At the DFT-r2SCAN level, RbBSe3 [P2_1/c, no. 14] shows a mean nearest-neighbour (NN) separation for selenium of 2.061 Å.